Q: What does r2SCAN give for a (001)-oriented Au$_3$Y$_2$La$_3$ surface (Immm, no. 71) (10.9 Å thick film)?
A: The DOS within ~0.2 eV of E$_F$ is 1.361 states/eV per atom.

Q: What does r2SCAN give for a (110)-oriented PdCoFeMn surface (P4mm, no. 99) (5.8 Å thick film)?
A: The DOS within ~0.2 eV of E$_F$ is 0.584 states/eV per atom, the spin polarisation near the Fermi level is -60.57 % and the largest on-site spin moment is 4.213 μ_B.